compound  space group  case  method  remark  result
InAl3Sb4  Amm2  neutral In vacancy, 32-atom cell, from the pure elements  PET-OMat-S (machine-learned potential)  -  defect formation energy 2.21 eV
ordered Ge0.125Si0.875  Cmm2, No. 35  -  DFT (PBE)  -  a-axis length 3.890 Å; lattice parameter b 9.500 Å; lattice parameter c 9.559 Å; density 2.531 g/cc; mean distance to the closest neighbouring atom 2.372 Å; shortest distance between non-H atoms 2.360 Å
ordered W0.5Mo0.5Si2  P21/m, No. 11  (010) surface plane, slab thickness = 4.6 Å  r2SCAN meta-GGA  -  density of states within about 0.2 eV of the Fermi energy 0.556 states/eV per atom
MoSeTe  Cm  sheet, 1 layer  PET-OMat-S+D3(BJ) (machine-learned potential)  -  energy of cleavage 0.61 J/m2
Ti3WSi8  Pm  -  DFT (PBE)  -  density of states within about 0.4 eV of the Fermi energy 0.423 states/eV per atom
Cd2HgCl6  -  sheet  DFT-LDA  -  valence band maximum below the vacuum level 7.90 eV
ordered Si0.5Ge0.5  Cm, No. 8  substitutional bismuth on the germanium site (next to 1 Ge and 3 Si), in-plane biaxial strain of -1%, (10-10) orientation (pseudocubic {211}), 1-in-27 substitution  WC  -  calculated gap between the highest occupied and lowest unoccupied levels 0.000 eV
ordered Sn0.5Ge0.5O2  P-421m, No. 113  (100) surface plane, slab thickness = 6.9 Å  r2SCAN meta-GGA  -  valence band maximum below the vacuum level 8.42 eV
Cr1 Cu1 S2  R3m, No. 160  neutral sulfur vacancy (4-fold site), 28-atom supercell, referenced to the pure elements  DFT (PBEsol)  -  defect formation energy 3.77 eV
Pt1 Se1 Te1  P3m1, No. 156  substitutional chlorine on the selenium site, 1 in every 9 substituted  r2SCAN+rVV10  -  density of states within about 0.4 eV of the Fermi energy 0.320 states/eV per atom
Zr3O  P6322  neutral O interstitial, 24-atom cell  DFT (PBEsol)  -  density of states within about 0.4 eV of the Fermi energy 0.613 states/eV per atom
β-LiPb  Pm-3m, No. 221  (110) surface plane, slab thickness = 12.4 Å  DFT (PBEsol)  doubtful: the k-mesh, or the interpolation on it, may be too coarse  density of states within about 0.2 eV of the Fermi energy 0.278 states/eV per atom